According to PBE0@PBE, a (0 1 0)-oriented surface of monoclinic ordered Ga0.8Al0.2As (No. 8) (t_film = 8.2 Å) has an ionization potential of 5.81 eV.
At the r2SCAN level, a (0 0 1)-oriented surface of monoclinic ordered TiGe0.5Si1.5 (No. 13) (t_film = 6.4 Å) shows a workfunction of 3.90 eV.
According to MACE-MPA-0 (machine-learned potential), rhombohedral Bi2 Mg1 Ni2 Ti1 (No. 160) has a mean atomic volume of 19.7 Å^3/atom.
According to r2SCAN, the (010) surface of Ge3Sn (P21/m) (6.2 Å film, hydrogen-capped) has a calculated lowest direct bandgap of 2.148 eV.